| formula | symmetry | method | result |
|---|---|---|---|
| YRe2 | P63/mmc | r²SCAN | smallest rhenium–rhenium separation d_min 2.64 Å; shortest Y–Re bond length 3.14 Å |
| Hf₅VN₆ | C2/m, #12 | r²SCAN | shortest Hf–N bond length 2.22 Å; shortest V–N bond length 2.22 Å |
| C₉H₆Br₃F₆N₃O₄S₂ | P1̄, #2 | r²SCAN+rVV10 | shortest C–Br bond length 1.84 Å |
| C4H6CuN3 | I-42d | r²SCAN+rVV10 | shortest C–H bond length 1.09 Å; shortest C–N bond length 1.33 Å; shortest Cu–N bond length 1.91 Å |
| SrEu₂V₂O₈ | R3̄m, #166 | r²SCAN | shortest V–O bond length 1.70 Å; shortest Eu–O bond length 2.37 Å; shortest Sr–O bond length 2.60 Å |
| C₃₀H₃₆Cl₄Mn₂N₆ | P1̄, #2 | r²SCAN+rVV10 | shortest H–C bond length 1.08 Å; shortest N–C bond length 1.34 Å; shortest N–Mn bond length 2.18 Å; shortest Mn–Cl bond length 2.34 Å |
| Hf₂NbMn | P4/mmm, #123 | r²SCAN | shortest Hf–Mn bond length 2.91 Å; shortest Hf–Nb bond length 2.93 Å |
| Rb₄Mg₃SnCl₁₂ | Im3̄m, #229 | r²SCAN+rVV10 | shortest Mg–Cl bond length 2.40 Å; shortest Sn–Cl bond length 2.71 Å; shortest Rb–Cl bond length 3.62 Å |